Simulation summary

an Si₂=N• dangling bond with added H near the polar-face Si3N4/Al0.25Ga0.75N interface (amorphous Si3N4 on Al0.25Ga0.75N(000-1) (N face), interface no. 2, 2.6 Å from the interface into the Si3N4) was studied in r2SCAN meta-GGA (remark: one site in one model; a lower structure may be missing; not checked against measurements), where its binding energy of H referenced to interstitial H (5.7 Å into the amorphous Si3N4), Fermi energy at mid-gap of Al0.25Ga0.75N, positive = bound equals 1.52 eV.